First-principles data

Q: What does Boltzmann equation in the hybrid HSE06, with Mg's mass set to 112.4 give for MgCd2Te3 (Cc, #9) (temperature: 300, grain: 20, mass of: Mg, mass: 112.4)?
A: The relative contribution of four-phonon processes to the scattering of heat-carrying modes at room temperature, from the HSE06 Boltzmann transport equation with the atomic mass of one element modified is 22.6 %, the κL-weighted median phonon MFP at room temperature (HSE06 BTE, one element's atomic mass modified) is 184.9 nm, the a-axis lattice thermal conductivity at room temperature (BTE, HSE06, atomic mass of one element modified) is 5.80 W/(m K), the κph,b (300 K, HSE06 BTE, modified mass for one atomic species) is 5.65 W/(m K), the lattice thermal conductivity along the c axis at room temperature (BTE, HSE06) with the atomic mass of one element altered is 6.09 W/(m K) and the HSE06 mean phonon thermal conductivity κph from the Boltzmann transport equation for 20 nm grains at room temperature with the mass of one atomic species altered is 1.40 W/(m K).